{"compound": "ordered In0.5Ga0.5Se", "space_group": "Pmm2, no. 25", "system": "Cd atom occupying a Ga lattice site (site 2 of 2), 1 in every 8 substituted", "method": "LDA", "remark": "doubtful: it includes the strain energy of another functional's geometry", "substitution energy [eV]": 0.90}
{"compound": "1T-HfSe2", "system": "I atom occupying a Se lattice site, 1 in every 18 substituted", "method": "rVV10", "substitution energy [eV]": 0.24}
{"compound": "ordered BaIn3.5Al0.5", "space_group": "C222, no. 21", "system": "Pb atom occupying an In lattice site (site 1 of 5), 1 in every 21 substituted", "method": "SevenNet-0 (machine-learned potential)", "substitution energy [eV]": 0.02}
{"compound": "In4Se8Sn", "space_group": "R3m, no. 160", "system": "Br atom occupying a Se lattice site (next to 3 In), 1 in every 16 substituted", "method": "r2SCAN", "substitution energy [eV]": -0.75}
{"compound": "In2N8Sc3Y3", "space_group": "P2/m, no. 10", "system": "C atom occupying a N lattice site (next to 1 In, 2 Sc and 3 Y), 1 in every 16 substituted", "method": "HSE06", "substitution energy [eV]": 4.16}
{"compound": "MgPd5Te", "space_group": "P4/mmm, no. 123", "system": "Cl atom occupying a Te lattice site, 1 in every 4 substituted", "method": "SOGGA", "remark": "doubtful: it includes the strain energy of another functional's geometry", "substitution energy [eV]": 2.12}
{"compound": "AgS4Zr2", "space_group": "Fd-3m, no. 227", "system": "N atom occupying a S lattice site, 1 in every 32 substituted", "method": "PBEsol", "substitution energy [eV]": 0.44}
{"compound": "hexagonal close-packed Ni", "system": "substitutional Pd impurity, 1 in every 36 substituted", "method": "PET-OMat-S (machine-learned potential)", "substitution energy [eV]": 0.25}
{"compound": "Li2Ag2TiS4", "space_group": "I-42m", "system": "Zr substituting for Ti, 1 in 4", "method": "PBEsol", "substitution energy [eV]": -0.20}
{"compound": "ordered CaSn0.5Ge0.5Se2", "space_group": "P2/m, no. 10", "system": "Li atom occupying a Ge lattice site, 1 in every 4 substituted", "method": "PBEsol", "substitution energy [eV]": -1.50}
{"compound": "ordered Cd0.125Zn0.875S0.875Se0.125", "space_group": "P3m1, no. 156", "system": "P atom occupying a Se lattice site, 1 in every 4 substituted", "method": "PBEsol", "substitution energy [eV]": 1.40}
{"compound": "Ga2SnY5", "space_group": "Fmmm, no. 69", "system": "Cd atom occupying a Sn lattice site, 1 in every 4 substituted", "method": "HSE06", "substitution energy [eV]": 1.66}
{"compound": "Ta8Ge5", "space_group": "R-3m", "system": "Al substituting for Ge (12-fold site), 1 in 10", "method": "PET-OMAD-S (machine-learned potential)", "substitution energy [eV]": -0.25}
{"compound": "C15 Mo2Zr", "system": "Hf atom occupying a Zr lattice site, 1 in every 8 substituted", "method": "r2SCAN", "substitution energy [eV]": -0.10}
{"compound": "2H-NbS2", "system": "Li atom occupying a Nb lattice site, 1 in every 8 substituted", "method": "r2SCAN+D3(BJ)", "substitution energy [eV]": 3.22}
{"compound": "orthorhombic PtSi", "space_group": "Pnma, no. 62", "system": "Nb atom occupying a Si lattice site, 1 in every 16 substituted", "method": "SCAN", "remark": "doubtful: it includes the strain energy of another functional's geometry", "substitution energy [eV]": 1.17}